First-principles data

tungsten vanadium carbide (WV2C3) [Amm2] was studied in PET-OMat-S (machine-learned potential), where its shear modulus (VRH average) equals 177.0 GPa, its aggregate Young's modulus Y (VRH) equals 450.8 GPa, its Poisson's ratio (Hill) equals 0.274, its longitudinal wave velocity of the polycrystalline aggregate equals 7.854 km/s, its speed of sound (shear waves, polycrystal) equals 4.385 km/s and its θD from the mean sound velocity equals 682.1 K.
tungsten arsenide (WAs2) [P63/mmc] was studied in HSE12s, where its shear modulus (VRH average) equals 64.25 GPa, its aggregate Young's modulus Y (VRH) equals 165.9 GPa, its C11 equals 175.0 GPa, its C12 equals 84.95 GPa, its C13 equals 92.60 GPa and its C33 equals 363.4 GPa.
Within MACE-MPA-0 (machine-learned potential), Ag3SbTe4 [I-42m] is found to have a shear modulus (VRH average) of 7.69 GPa, an aggregate Young's modulus Y (VRH) of 21.51 GPa, a C11 of 41.74 GPa, a C12 of 32.98 GPa, a C13 of 32.41 GPa and a C33 of 38.96 GPa.
Within MACE-MPA-0 (machine-learned potential), nickel tin antimonide (Ni2SnSb) [P-6m2] is found to have a shear modulus (VRH average) of 50.88 GPa, an aggregate Young's modulus Y (VRH) of 131.4 GPa, a C11 of 163.3 GPa, a C12 of 91.92 GPa, a C13 of 66.90 GPa and a C33 of 169.3 GPa.
As4Rh4S3Se [Cm] was studied in PBEsol, where its shear modulus (VRH average) equals 82.77 GPa, its aggregate Young's modulus Y (VRH) equals 210.8 GPa, its maximum phonon frequency at Γ (simulation cell) equals 366.1 cm^-1, its ΔE_mix vs. Pmn21 RhAsS and Pmn21 RhAsSe equals 7.837 meV/atom, its Poisson's ratio (Hill) equals 0.273 and its longitudinal wave velocity of the polycrystalline aggregate equals 6.028 km/s.
Within PET-OMat-S (machine-learned potential), lanthanum nickel copper germanide (La2NiCuGe2) [P-6m2] is found to have a shear modulus (VRH average) of 27.06 GPa, an aggregate Young's modulus Y (VRH) of 72.63 GPa, a C11 of 123.1 GPa, a C12 of 74.86 GPa, a C13 of 56.89 GPa and a C33 of 86.39 GPa.
yttrium tin molybdenum oxide (Y2SnMoO8) [I-4] was studied in PBEsol, where its shear modulus (VRH average) equals 30.44 GPa, its aggregate Young's modulus Y (VRH) equals 85.00 GPa, its C11 equals 247.3 GPa, its C12 equals 115.0 GPa and its C13 equals 76.82 GPa.
ScZr4Mg intermetallic [Cmmm] was studied in PET-MAD-S 1.6 (machine-learned potential) (remark: doubtful: the cell is unstable against strain in DFT), where its shear modulus (VRH average) equals 21.86 GPa, its aggregate Young's modulus Y (VRH) equals 58.39 GPa, its Poisson's ratio (Hill) equals 0.336, its longitudinal wave velocity of the polycrystalline aggregate equals 4.161 km/s, its speed of sound (shear waves, polycrystal) equals 2.069 km/s and its θD from the mean sound velocity equals 241.2 K.
Al3As5B2 [Imm2] was studied in PET-OMat-S (machine-learned potential), where its shear modulus (VRH average) equals 52.85 GPa, its aggregate Young's modulus Y (VRH) equals 130.3 GPa, its Poisson's ratio (Hill) equals 0.232, its empirically predicted hardness HV equals 7.981 GPa, its longitudinal wave velocity of the polycrystalline aggregate equals 6.087 km/s and its speed of sound (shear waves, polycrystal) equals 3.595 km/s.
Within PBEsol, AsBSi2 [I-42d] is found to have a shear modulus (VRH average) of 83.52 GPa, an aggregate Young's modulus Y (VRH) of 200.5 GPa, a C11 of 197.7 GPa, a C12 of 67.70 GPa, a C13 of 70.15 GPa and a C33 of 191.4 GPa.
Within LDA, indium tin fluoride (In2SnF4) [I4/mmm] is found to have a shear modulus (VRH average) of 18.16 GPa, an aggregate Young's modulus Y (VRH) of 47.52 GPa, a C11 of 62.48 GPa, a C12 of 43.12 GPa and a C13 of 28.61 GPa.
BiMgPSn [I212121] was studied in PBEsol, where its shear modulus (VRH average) equals 16.37 GPa, its aggregate Young's modulus Y (VRH) equals 43.44 GPa, its Poisson's ratio (Hill) equals 0.327, its longitudinal wave velocity of the polycrystalline aggregate equals 3.462 km/s, its speed of sound (shear waves, polycrystal) equals 1.755 km/s and its θD from the mean sound velocity equals 188.7 K.
MoAu2Cu intermetallic [P4mm] was studied in SevenNet-l3i5 (machine-learned potential), where its shear modulus (VRH average) equals 26.91 GPa, its aggregate Young's modulus Y (VRH) equals 76.26 GPa, its C11 equals 240.6 GPa, its C12 equals 117.7 GPa, its C13 equals 130.8 GPa and its C33 equals 163.0 GPa.
YCuZn [C2/m] was studied in MACE-MPA-0 (machine-learned potential), where its shear modulus (VRH average) equals 22.71 GPa, its aggregate Young's modulus Y (VRH) equals 61.30 GPa, its Poisson's ratio (Hill) equals 0.350, its longitudinal wave velocity of the polycrystalline aggregate equals 3.947 km/s, its speed of sound (shear waves, polycrystal) equals 1.896 km/s and its θD from the mean sound velocity equals 237.5 K.
Within PET-OMAD-S (machine-learned potential), Zr3Pd4Sb4 [I-42m] is found to have a shear modulus (VRH average) of 40.15 GPa, an aggregate Young's modulus Y (VRH) of 106.8 GPa, a C11 of 146.4 GPa, a C12 of 82.51 GPa, a C13 of 83.05 GPa and a C33 of 149.1 GPa.
Ti8Hg intermetallic [I4/mmm] was studied in PET-MAD-S 1.6 (machine-learned potential), where its shear modulus (VRH average) equals 46.43 GPa, its aggregate Young's modulus Y (VRH) equals 121.2 GPa, its C11 equals 183.1 GPa, its C12 equals 49.52 GPa, its C13 equals 86.35 GPa and its C33 equals 123.4 GPa.
Al2AsIn2Sb3 [P-4m2] was studied in SevenNet-l3i5 (machine-learned potential), where its shear modulus (VRH average) equals 16.84 GPa, its aggregate Young's modulus Y (VRH) equals 44.91 GPa, its C11 equals 71.93 GPa, its C12 equals 27.33 GPa, its C13 equals 36.10 GPa and its C33 equals 60.81 GPa.
Within PET-OMAD-S (machine-learned potential), Mg3Cd3Zn4Sn2 intermetallic [I4/mmm] is found to have a shear modulus (VRH average) of 13.58 GPa, an aggregate Young's modulus Y (VRH) of 37.71 GPa, a maximum phonon frequency at Γ (simulation cell) of 222.0 cm^-1, a Poisson's ratio (Hill) of 0.389, a longitudinal wave velocity of the polycrystalline aggregate of 3.392 km/s and a speed of sound (shear waves, polycrystal) of 1.447 km/s.
Within PET-OMat-S (machine-learned potential), Li6S2Se [I4/mmm] is found to have a shear modulus (VRH average) of 29.35 GPa, an aggregate Young's modulus Y (VRH) of 69.99 GPa, a C11 of 77.35 GPa, a C12 of 17.71 GPa, a C13 of 18.53 GPa and a C33 of 76.96 GPa.
C2Hf3MoSi2 [P3m1] was studied in PET-OMat-S (machine-learned potential), where its shear modulus (VRH average) equals 105.0 GPa, its aggregate Young's modulus Y (VRH) equals 262.7 GPa, its C11 equals 279.6 GPa, its C12 equals 103.3 GPa, its C13 equals 127.6 GPa and its C33 equals 317.4 GPa.
hafnium tantalum tungsten silicide (Hf4Ta3WSi4) [I-42m] was studied in PET-OMat-S (machine-learned potential), where its shear modulus (VRH average) equals 59.64 GPa, its aggregate Young's modulus Y (VRH) equals 159.9 GPa, its maximum phonon frequency at Γ (simulation cell) equals 355.7 cm^-1, its Poisson's ratio (Hill) equals 0.341, its longitudinal wave velocity of the polycrystalline aggregate equals 4.508 km/s and its speed of sound (shear waves, polycrystal) equals 2.215 km/s.
V6WMo intermetallic [Amm2] was studied in MACE-MPA-0 (machine-learned potential), where its shear modulus (VRH average) equals 47.44 GPa, its aggregate Young's modulus Y (VRH) equals 132.8 GPa, its Poisson's ratio (Hill) equals 0.400, its longitudinal wave velocity of the polycrystalline aggregate equals 5.731 km/s, its speed of sound (shear waves, polycrystal) equals 2.341 km/s and its θD from the mean sound velocity equals 327.0 K.
magnesium mercury oxide (MgHgO2) [R-3m] was studied in MACE-MPA-0 (machine-learned potential), where its shear modulus (VRH average) equals 29.75 GPa, its aggregate Young's modulus Y (VRH) equals 80.15 GPa, its C11 equals 127.8 GPa, its C12 equals 39.74 GPa, its C13 equals 45.19 GPa and its C33 equals 341.6 GPa.
barium calcium copper silicide (BaCaCu4Si4) [Cmmm] was studied in MACE-MPA-0 (machine-learned potential), where its shear modulus (VRH average) equals 44.51 GPa, its aggregate Young's modulus Y (VRH) equals 112.2 GPa, its Poisson's ratio (Hill) equals 0.260, its longitudinal wave velocity of the polycrystalline aggregate equals 5.215 km/s, its speed of sound (shear waves, polycrystal) equals 2.970 km/s and its θD from the mean sound velocity equals 375.7 K.
BrHK2S [P21/m] was studied in PET-MAD-S 1.6 (machine-learned potential), where its shear modulus (VRH average) equals 8.41 GPa, its aggregate Young's modulus Y (VRH) equals 21.42 GPa, its Poisson's ratio (Hill) equals 0.273, its longitudinal wave velocity of the polycrystalline aggregate equals 3.468 km/s, its speed of sound (shear waves, polycrystal) equals 1.937 km/s and its θD from the mean sound velocity equals 210.6 K.
LaGa2Ge2 [P-3m1] was studied in MACE-MPA-0 (machine-learned potential), where its shear modulus (VRH average) equals 22.77 GPa, its aggregate Young's modulus Y (VRH) equals 60.30 GPa, its C11 equals 90.54 GPa, its C12 equals 42.76 GPa, its C13 equals 40.68 GPa and its C33 equals 85.47 GPa.
Within PET-OMat-S (machine-learned potential), TaWMo2N4 [Amm2] is found to have a shear modulus (VRH average) of 166.0 GPa, an aggregate Young's modulus Y (VRH) of 431.6 GPa, a Poisson's ratio (Hill) of 0.300, a longitudinal wave velocity of the polycrystalline aggregate of 6.898 km/s, a speed of sound (shear waves, polycrystal) of 3.688 km/s and a θD from the mean sound velocity of 561.5 K.
Within LC-ωPBE, Ge2KLaO6 [Imm2] (remark: doubtful: the cell is unstable against strain in DFT) is found to have a shear modulus (VRH average) of 142.1 GPa, an aggregate Young's modulus Y (VRH) of 351.7 GPa, a Poisson's ratio (Hill) of 0.237, a longitudinal wave velocity of the polycrystalline aggregate of 7.990 km/s, a speed of sound (shear waves, polycrystal) of 4.688 km/s and a θD from the mean sound velocity of 700.7 K.
Within PET-OMat-S (machine-learned potential), zirconium cobalt silicide (ZrCo3Si2) [P6/mmm] is found to have a shear modulus (VRH average) of 117.8 GPa, an aggregate Young's modulus Y (VRH) of 293.7 GPa, a C11 of 338.6 GPa, a C12 of 97.68 GPa, a C13 of 120.8 GPa and a C33 of 396.1 GPa.
Hf2Mo intermetallic [Cmcm] was studied in MACE-MPA-0 (machine-learned potential), where its shear modulus (VRH average) equals 49.33 GPa, its aggregate Young's modulus Y (VRH) equals 132.9 GPa, its Poisson's ratio (Hill) equals 0.347, its longitudinal wave velocity of the polycrystalline aggregate equals 4.079 km/s, its speed of sound (shear waves, polycrystal) equals 1.976 km/s and its θD from the mean sound velocity equals 244.2 K.
Within PET-OMAD-S (machine-learned potential), InAlGa2Sb4 [Amm2] is found to have a shear modulus (VRH average) of 25.85 GPa, an aggregate Young's modulus Y (VRH) of 65.83 GPa, a Poisson's ratio (Hill) of 0.274, an empirically predicted hardness HV of 3.903 GPa, a longitudinal wave velocity of the polycrystalline aggregate of 3.958 km/s and a speed of sound (shear waves, polycrystal) of 2.210 km/s.
AsIn2P [R-3m] was studied in PET-OMat-S (machine-learned potential), where its shear modulus (VRH average) equals 26.31 GPa, its aggregate Young's modulus Y (VRH) equals 66.62 GPa, its C11 equals 84.22 GPa, its C12 equals 30.56 GPa, its C13 equals 23.26 GPa and its C33 equals 105.8 GPa.